DFT results

1. Mo2TaTi2 (0001) surface [R-3m], thickness t = 4.6 Å: r2SCAN meta-GGA mean distance to the nearest neighbour 2.490 Å, distance between the film's outermost nuclei 3.214 Å, shortest distance between two atoms 2.430 Å